Simulation summary

Q: What does r2SCAN+rVV10 give for the etch step (*O)3SiF + CF3(g) → (*O)2SiF(CF3) + *O• (CF3• breaking the Si-O back bond, from the Si side) on fluorine-covered α-cristobalite SiO2(101) at 4.9 F atoms/nm² (1.63 nm² cell)?
A: The slab valence band maximum (VBM) including surface states, relative to vacuum, before reaction is -9.39 eV, the E_LUMO (slab, before reaction, vs. vacuum) is -2.32 eV and the dipole change Δμ per cell along the outward surface normal (TS minus starting surface) is -0.22 e Å.